1. Co2SrC2 (space group I4/mmm): r²SCAN average partial charge on strontium by Bader partitioning 1.41 e, average partial charge on cobalt by Bader partitioning 0.47 e, average partial charge on carbon by Bader partitioning -1.17 e
2. Ni5S8 (space group F-43m): r²SCAN average partial charge on nickel by Bader partitioning 0.70 e, average partial charge on sulfur by Bader partitioning -0.44 e
3. Co2MnLa (space group R-3m): r²SCAN average partial charge on lanthanum by Bader partitioning 1.34 e, average partial charge on manganese by Bader partitioning 0.11 e, average partial charge on cobalt by Bader partitioning -0.72 e
4. C8H13ClN2O4Pd (space group P2_1/m): r²SCAN+rVV10 average partial charge on nitrogen by Bader partitioning -1.35 e, average partial charge on hydrogen by Bader partitioning 0.10 e, average partial charge on palladium by Bader partitioning 0.62 e, average partial charge on carbon by Bader partitioning 0.22 e, average partial charge on oxygen by Bader partitioning -1.06 e, average partial charge on chlorine by Bader partitioning 3.30 e
5. pentlandite Co9S8: r²SCAN average partial charge on cobalt by Bader partitioning 0.52 e, average partial charge on sulfur by Bader partitioning -0.59 e
6. GaMo2B (space group P6_3/mmc): r²SCAN average partial charge on molybdenum by Bader partitioning 0.63 e, average partial charge on gallium by Bader partitioning -0.25 e, average partial charge on boron by Bader partitioning -1.01 e
7. LaCaF5 (space group C2/c): r²SCAN average partial charge on calcium by Bader partitioning 1.74 e, average partial charge on lanthanum by Bader partitioning 2.35 e, average partial charge on fluorine by Bader partitioning -0.82 e
8. BiZr2Sc2As (space group I4mm): r²SCAN average partial charge on scandium by Bader partitioning 1.42 e, average partial charge on zirconium by Bader partitioning 0.52 e, average partial charge on bismuth by Bader partitioning -1.89 e, average partial charge on arsenic by Bader partitioning -1.99 e
9. RhMgBaSi (space group P4/nmm): r²SCAN average partial charge on barium by Bader partitioning 1.19 e, average partial charge on magnesium by Bader partitioning -0.32 e, average partial charge on rhodium by Bader partitioning -1.03 e, average partial charge on silicon by Bader partitioning 0.16 e
10. ZnCsH3 (space group P2_1/c): r²SCAN average partial charge on cesium by Bader partitioning 0.83 e, average partial charge on zinc by Bader partitioning 0.66 e, average partial charge on hydrogen by Bader partitioning -0.50 e
11. Ru2PdZn9 (space group P4/mmm): r²SCAN average partial charge on ruthenium by Bader partitioning -0.53 e, average partial charge on palladium by Bader partitioning -0.59 e, average partial charge on zinc by Bader partitioning 0.18 e
12. ordered Mg0.5Zn0.5Ni2O4 (space group C2/m): r²SCAN+U average partial charge on magnesium by Bader partitioning 1.76 e, average partial charge on zinc by Bader partitioning 1.37 e, average partial charge on nickel by Bader partitioning 1.42 e, average partial charge on oxygen by Bader partitioning -1.10 e
13. Ga3PdIr2 (space group P4/mmm): r²SCAN average partial charge on iridium by Bader partitioning -0.90 e, average partial charge on palladium by Bader partitioning -0.50 e, average partial charge on gallium by Bader partitioning 0.77 e
14. C2H10CdCl4N2 (space group P21/c): r²SCAN+rVV10 average partial charge on nitrogen by Bader partitioning -1.14 e, average partial charge on hydrogen by Bader partitioning 0.33 e, average partial charge on cadmium by Bader partitioning 1.22 e, average partial charge on carbon by Bader partitioning 0.29 e, average partial charge on chlorine by Bader partitioning -0.70 e
15. PuTl2LiBr6 (space group P2_1/c): r²SCAN+U average partial charge on lithium by Bader partitioning 0.92 e, average partial charge on thallium by Bader partitioning 0.72 e, average partial charge on plutonium by Bader partitioning 1.94 e, average partial charge on bromine by Bader partitioning -0.72 e
16. Ba2Pt6AlP (space group R-3m): r²SCAN average partial charge on barium by Bader partitioning 1.38 e, average partial charge on platinum by Bader partitioning -0.81 e, average partial charge on aluminum by Bader partitioning 2.08 e, average partial charge on phosphorus by Bader partitioning 0.02 e
17. Am4Cu4K2S9 (space group C2/m): r²SCAN average partial charge on potassium by Bader partitioning 0.83 e, average partial charge on copper by Bader partitioning 0.48 e, average partial charge on americium by Bader partitioning 1.66 e, average partial charge on sulfur by Bader partitioning -1.14 e
18. Rb2NaInBi2 (space group Ibam): r²SCAN+rVV10 average partial charge on rubidium by Bader partitioning 0.72 e, average partial charge on sodium by Bader partitioning 0.78 e, average partial charge on indium by Bader partitioning 0.29 e, average partial charge on bismuth by Bader partitioning -1.26 e
19. Pd2HfY (space group P4/mmm): r²SCAN average partial charge on yttrium by Bader partitioning 1.60 e, average partial charge on hafnium by Bader partitioning 1.69 e, average partial charge on palladium by Bader partitioning -1.65 e
20. K2Be2Si3O9 (space group P21/c): r²SCAN average partial charge on potassium by Bader partitioning 0.88 e, average partial charge on beryllium by Bader partitioning 1.77 e, average partial charge on silicon by Bader partitioning 3.33 e, average partial charge on oxygen by Bader partitioning -1.70 e
21. ordered YGa1.5Al1.5 (space group R-3m): r²SCAN average partial charge on yttrium by Bader partitioning 1.44 e, average partial charge on gallium by Bader partitioning -0.65 e, average partial charge on aluminum by Bader partitioning -0.31 e
22. MgLa4 (space group I4/mmm): r²SCAN average partial charge on lanthanum by Bader partitioning 0.16 e, average partial charge on magnesium by Bader partitioning -0.65 e
23. AuPt2PdBa6 (space group R3): r²SCAN average partial charge on barium by Bader partitioning 1.08 e, average partial charge on palladium by Bader partitioning -1.56 e, average partial charge on platinum by Bader partitioning -1.74 e, average partial charge on gold by Bader partitioning -1.41 e
24. Ti2Rh3Zn2 (space group C2/m): r²SCAN average partial charge on titanium by Bader partitioning 1.50 e, average partial charge on rhodium by Bader partitioning -1.06 e, average partial charge on zinc by Bader partitioning 0.08 e